Task: estimate the MACE-MPA-0 (machine-learned potential) result for shandite Co3S2Sn2 (-1% biaxial strain in the (0001) plane).
Answer: E_strained − E_unstrained 2.225 meV/atom and average in-plane stress (tensile positive) -2.345 GPa

Task: estimate the MACE-MPA-0 (machine-learned potential) result for YSiGeNbS8 (space group I-4m2) (-3% biaxial strain in the (001) plane).
Answer: E_strained − E_unstrained 11.14 meV/atom and average in-plane stress (tensile positive) -2.811 GPa

Q: What does vdW-DF-cx give for cubic InNTi3 (space group #221) (+2.25% uniaxial strain along [110])?
A: The E_strained − E_unstrained is 1.040 meV/atom and the uniaxial stress (+ tensile, − compressive) is 1.829 GPa.

Task: estimate the MACE-MPA-0 (machine-learned potential) result for rock-salt BaTe (space group Fm-3m) (+3.6% uniaxial strain along [001], other dimensions held).
Answer: E_strained − E_unstrained 11.33 meV/atom and uniaxial stress (+ tensile, − compressive) 2.109 GPa